DFT results

| Formula | Symmetry | System | Theory | Remark | Result |
|---|---|---|---|---|---|
| monoclinic InGaZnO4 (IGZO) | P2/m | N_{i}, cation-ordered structure, total magnetic moment 0 μB for q = +5 and 1 μB for q = +4 | HISS | one charge is never the lowest (negative U); an unsure charge correction; this method missed its lab check | transition level above valence band (+5/+4) 0.75 eV; transition level below conduction band (+5/+4) 3.30 eV |
| α-quartz silica | P3221 | As_{Si}, charge 0, spin 1/2, about C2 symmetry, nucleus: As with 4 O at 1.74 to 1.82 Å, part of the defect and with the most spin | r2SCAN on HSE06 geometries | this charge is never the stable one; the isotropic part lacks core polarization; in a test radical the isotropic part was over 25% off the all-electron value | isotropic ⁷⁵As hyperfine coupling a 3951 MHz; axial ⁷⁵As hyperfine coupling b (A∥ = a + 2b) 81.7 MHz |
| NH2/NH-terminated amorphous Si3N4 (4.3 NH2/nm², 4.3 NH/nm²) | - | tricarbonyl(2,3-dimethylbutadiene)ruthenium adsorbed on a full inhibitor layer of acetylacetone (enol) (bound by Hacac + NH2* → C5H7O2* + NH3; 3.4 per nm²), less one molecule per cell,, 1.16 nm² supercell | transition-state theory on HSE06-D3(BJ)//r2SCAN+rVV10 | not checked against measurements; one patch of a glass that a learned potential made; the slab has a lower form; with estimated vibrations | Arrhenius activation energy of molecular desorption (250 °C) 0.59 eV; log10 of the rate constant of molecular desorption in s⁻¹ (150 °C) 11.4; log10 of the rate constant of molecular desorption in s⁻¹ (250 °C) 12.7 |
| otherwise H-covered Si(001)-2×1 | - | band of the antisymmetric Ge-H stretch of GeH3 bonded to Ge (mixed with the antisymmetric Ge-H stretch of GeH3 bonded to Si; 2 modes per cell) at the reacting site after the step Ge2H6(g) → GeH3* + GeH3* (at neighbouring atoms of two dimers in one row (bare Si and bare Ge)), 2.4 nm² cell | rev-vdW-DF2 | the product may have lower forms | harmonic wavenumber (intensity-weighted mean) 2061 cm-1 |
| reaction Hdmpd* → dmpd* + H* on Ru(10-15) | - | Hdmpd: 2,4-dimethyl-1,3-pentadiene, dmpd: 2,4-dimethylpentadienyl | harmonic transition-state theory on optB88-vdW//rev-vdW-DF2 | the same calculation in rev-vdW-DF2 missed its lab check on barriers | log10 of the forward rate constant in s⁻¹ (200 °C) 10.7; log10 of the forward rate constant in s⁻¹ (300 °C) 11.0; log10 of the forward rate constant in s⁻¹ (400 °C) 11.2; log10 of the backward rate constant in s⁻¹ (300 °C, per site at unit coverages) 5.3; log10 of the reaction probability per collision from the gas (300 °C) 0.0 |
| unsupported (101) thin film of polar orthorhombic HfO2 (space group Pmn21) with a thickness of 8 metal-atom layers | - | Miller indices based on a 3.4 × 5.1 × 3.8 Å unit cell, unpassivated, surfaces named according to the polarization before relaxation | r2SCAN+rVV10 | not checked against measurements; the film left that phase as it relaxed, and what it became depends on the search | effective coordination number in cation layer 7 (counted from the polarization's positive face) 6.1; effective coordination number in cation layer 8 (counted from the polarization's positive face) 5.1 |
| lone Cu adatom on the Pd-alloyed Mo(110) surface, with Pd in 25% of top-layer sites | - | - | transition-state theory on RPBE with r2SCAN+rVV10's prefactor | not checked against measurements; the added element's arrangement is assumed | rate per path of hopping in the easiest direction (25 °C) 650000 s⁻¹; rate per path of hopping in the easiest direction (100 °C) 1.3e+07 s⁻¹; rate per path of hopping in the easiest direction (250 °C) 4e+08 s⁻¹; rate per path of hopping in the easiest direction (400 °C) 2.7e+09 s⁻¹ |